First-principles data

| Crystal | Space group | Method | Formation energy [eV per atom] |
|---|---|---|---|
| orthorhombic V6As | Cmmm, #65 | DFT-PBEsol | -0.15 |
| tetragonal GdCu2Si2 | I4/mmm, #139 | DFT-r2SCAN | -0.61 |
| orthorhombic CeMoB4 | Cmmm, #65 | DFT-r2SCAN | -0.61 |
| monoclinic K2CdSiS4 | C2, #5 | r²SCAN+rVV10 | -1.15 |
| monoclinic MnSnO2(OH)2 | Pc, #7 | r²SCAN+rVV10 | -1.58 |
| monoclinic Ba3Tl2P4 | C2/c, #15 | DFT-r2SCAN | -0.80 |
| CuSi2O5 | Imm2 | r²SCAN+rVV10 | -2.41 |
| orthorhombic Fr2PtTe2 | Immm, #71 | optB86b-vdW | -0.79 |